DFT results

crystal; case; method; remark; result
wurtzite GaN with Sc on 41.7% of the cation sites; (0001) film at +3% biaxial strain, one quasi-random Ga28Sc20N48 cell, single domain; LDA; not checked against measurements; "elastic constant C11 261 GPa; elastic constant C12 139 GPa; elastic constant C13 125 GPa; elastic constant C33 134 GPa; elastic constant C44 93 GPa"
wurtzite GaN alloyed with Ca and Si at 8.33% and 8.33% of the cation sites, respectively; stress-free, one quasi-random Ga40Ca4Si4N48 cell, single domain; PBEsol; not checked against measurements; "elastic constant C11 303 GPa; elastic constant C12 120 GPa; elastic constant C13 100 GPa; elastic constant C33 324 GPa; elastic constant C44 79 GPa"
ZnS (wurtzite); stress-free, single domain; LDA; not checked against measurements; "elastic constant C11 137 GPa; elastic constant C12 66 GPa; elastic constant C13 51 GPa; elastic constant C33 164 GPa; elastic constant C44 31 GPa"
wurtzite Al0.75Sc0.25N:O with 6.25% anion-site substitution and 2.08% of cation sites vacant for charge compensation; (0001) film at +3% biaxial strain, one quasi-random Al35Sc12N45O3 cell, single domain; r²SCAN+rVV10; not checked against measurements; "elastic constant C11 286 GPa; elastic constant C12 118 GPa; elastic constant C13 116 GPa; elastic constant C33 176 GPa; elastic constant C44 118 GPa"
HfO2:(Al,V) in the polar Pca2₁ phase, on 6.25% and 6.25% of cation sites respectively; stress-free, one quasi-random Hf28Al2V2O64 cell, single domain, axis 1 the long one and 3 along the polarization as counted from fluorite; LDA; not checked against measurements; "elastic constant C11 337 GPa; elastic constant C22 392 GPa; elastic constant C33 389 GPa; elastic constant C23 132 GPa; elastic constant C13 100 GPa; elastic constant C12 136 GPa"
Be-substituted wurtzite ZnO (25% cation-site substitution); (0001) film at +3% biaxial strain, one quasi-random Zn36Be12O48 cell, single domain; PBEsol; not checked against measurements; "elastic constant C11 210 GPa; elastic constant C12 101 GPa; elastic constant C13 101 GPa; elastic constant C33 196 GPa; elastic constant C44 54 GPa"
polar orthorhombic (Pca21) Hf0.5Zr0.5O2 with Ga on 6.25% of the cation sites and compensating vacancies on 1.56% of the O sites; (111) film at +2% biaxial strain, one quasi-random Hf15Zr15Ga2O63 cell, single domain, axis 1 the long one and 3 along the polarization as counted from fluorite; LDA; not checked against measurements; "elastic constant C11 317 GPa; elastic constant C22 370 GPa; elastic constant C33 382 GPa; elastic constant C23 125 GPa; elastic constant C13 97 GPa; elastic constant C12 119 GPa"
wurtzite GaN alloyed with Mg and Si at 8.33% and 8.33% of the cation sites, respectively; (0001) film at 0% biaxial strain, one quasi-random Ga40Mg4Si4N48 cell, single domain; LDA; not checked against measurements; "elastic constant C11 353 GPa; elastic constant C12 135 GPa; elastic constant C13 101 GPa; elastic constant C33 384 GPa; elastic constant C44 93 GPa"
vacancy-compensated Ba-doped Pca2₁ Hf0.5Zr0.5O2, Ba on 3.12% of cation sites and vacancies on 1.56% of O sites; (001) film at +1% biaxial strain, one quasi-random Zr16Hf15BaO63 cell, single domain, axis 1 the long one and 3 along the polarization as counted from fluorite; r²SCAN+rVV10; not checked against measurements; "elastic constant C11 319 GPa; elastic constant C22 356 GPa; elastic constant C33 352 GPa; elastic constant C23 110 GPa; elastic constant C13 91 GPa; elastic constant C12 109 GPa"
Pca2_1 ZrO2:Al with 6.25% Al on the cation sublattice and 1.56% compensating plus 1.56% uncompensated V_O on the O sublattice; stress-free, one quasi-random Zr30Al2O62 cell, single domain, axis 1 the long one and 3 along the polarization as counted from fluorite; PBEsol; not checked against measurements; "elastic constant C11 315 GPa; elastic constant C22 362 GPa; elastic constant C33 360 GPa; elastic constant C23 125 GPa; elastic constant C13 100 GPa; elastic constant C12 130 GPa"
Nd-substituted wurtzite AlN (8.33% cation-site substitution); stress-free, one quasi-random Al44Nd4N48 cell, single domain; HSE06; not checked against measurements; "elastic constant C11 346 GPa; elastic constant C12 137 GPa; elastic constant C13 113 GPa; elastic constant C33 335 GPa; elastic constant C44 103 GPa"
Mg-substituted wurtzite ZnO (66.7% cation-site substitution); (0001) film at 0% biaxial strain, one quasi-random Mg32Zn16O48 cell, single domain; r2SCAN; not checked against measurements; "elastic constant C11 205 GPa; elastic constant C12 111 GPa; elastic constant C13 100 GPa; elastic constant C33 167 GPa; elastic constant C44 52 GPa"
vacancy-compensated Sr-doped Pca2₁ Hf0.25Zr0.75O2, Sr on 3.12% of cation sites and vacancies on 1.56% of O sites; stress-free, one quasi-random Zr24Hf7SrO63 cell, single domain, axis 1 the long one and 3 along the polarization as counted from fluorite; r2SCAN; not checked against measurements; "elastic constant C11 345 GPa; elastic constant C22 368 GPa; elastic constant C33 369 GPa; elastic constant C23 121 GPa; elastic constant C13 103 GPa; elastic constant C12 132 GPa"
vacancy-compensated Y-doped Pca2₁ ZrO2, Y on 12.5% of cation sites and vacancies on 3.12% of O sites; (001) film at +2% biaxial strain, one quasi-random Zr28Y4O62 cell, single domain, axis 1 the long one and 3 along the polarization as counted from fluorite; r²SCAN+rVV10; "not checked against measurements; a more distorted form of the stress-free polar phase is lower"; "elastic constant C11 268 GPa; elastic constant C22 332 GPa; elastic constant C33 336 GPa; elastic constant C23 111 GPa; elastic constant C13 88 GPa; elastic constant C12 88 GPa"
Nd-substituted wurtzite GaN (16.7% cation-site substitution); stress-free, one quasi-random Ga40Nd8N48 cell, single domain; HSE06; not checked against measurements; "elastic constant C11 276 GPa; elastic constant C12 125 GPa; elastic constant C13 106 GPa; elastic constant C33 289 GPa; elastic constant C44 73 GPa"
Sc-substituted wurtzite AlN (25% cation-site substitution); (0001) film at +3% biaxial strain, one quasi-random Al36Sc12N48 cell, single domain; r2SCAN; not checked against measurements; "elastic constant C11 298 GPa; elastic constant C12 120 GPa; elastic constant C13 122 GPa; elastic constant C33 178 GPa; elastic constant C44 125 GPa"